C15H18Cl2O3 (P-1) | r2SCAN+rVV10 | average QTAIM atomic volume of C: 8.8 Å³ | average QTAIM atomic volume of H: 6.3 Å³ | average QTAIM atomic volume of O: 16.2 Å³ | average QTAIM atomic volume of Cl: 29.0 Å³
Sr2CeThP4 (P2/m) | r2SCAN+rVV10 | Pugh ratio (K/G): 1.61 | longitudinal sound velocity: 4.98 km/s | transverse speed of sound: 2.90 km/s | vm: 3.22 km/s | Debye temperature (ΘD): 320 K | minimum lattice thermal conductivity κ_min: 0.67 W/m-K